First-principles data

Calculations on Hf(NH2)F3 adsorbed on Hf/N-terminated HfN(100) with rev-vdW-DF2 yield a N-H bond length within the adsorbate of 1.02 Å.